Simulation summary

1. bare Ta(110) surface, surface Ta atom (bonded to 10 Ta, and to Si of the adsorbate; level with the adsorbate-free surface's top heavy atom) beside reacted SiH3(NiPr2) (split into C6H14NSi (on Ta) and 3 × H (on Ta)), coverage 0.81 per nm²: r2SCAN+rVV10 (remark: other products may be lower) minimum Ta–Ta bond length 2.73 Å, longest Ta–Ta bond length 3.60 Å, Ta–Si bond length to the adsorbate 2.53 Å